First-principles data

PBEsol on HSE06 geometries predicts that the (V_C + V_C) complex in 3C-SiC [F-43m] (3C polytype, charge +1, spin 1/2, about Cs symmetry, nucleus: Si with 2 C at 2.02 Å and 3 Si at 2.38 to 2.63 Å, 2.63 Å from the atom with the most spin) has a local spin population from Voronoi analysis of 0.103 electrons.

PBEsol on HSE06 geometries predicts that Al on Si's site next to interstitial Ni in diamond cubic Si [Fd-3m] (charge 0, spin 1/2, about Cs symmetry, nucleus: Si with 4 Si at 2.36 Å, 5.88 Å from the atom with the most spin, mean of 2 alike) has a local spin population from Voronoi analysis of 0.018 electrons.